{"formula": "Cl4I2InNa3", "sg": "P-1", "case": "under biaxial strain of +3% in the (001) plane, other dimensions fixed", "xc": "HSE06 hybrid DFT", "remark": "without LO-TO splitting", "ω_max(Γ) [1/cm]": 214}
{"formula": "cubic perovskite Cl3MgRb", "xc": "r2SCAN meta-GGA", "remark": "without LO-TO splitting", "ω_max(Γ) [1/cm]": 267}